compound	functional	result
cyclo[C(CH2CH3)CH2CH2CH2CH] adsorbed on Ru(10-15)	rev-vdW-DF2	ΔE_ZPE,ads -0.07 eV; Bader net charge Q_ads -0.21 e; ΔΦ_ads at an area of 1.35 nm² per adsorbate -0.78 eV; upper end of the adsorbate's harmonic vibrational spectrum 3017 cm⁻¹
N(CH3)3 on the (110) surface of molybdenum	rev-vdW-DF2	ΔE_ZPE,ads 0.04 eV; Bader net charge Q_ads -0.03 e; ΔΦ_ads at an area of 1.12 nm² per adsorbate -0.97 eV; upper end of the adsorbate's harmonic vibrational spectrum 3006 cm⁻¹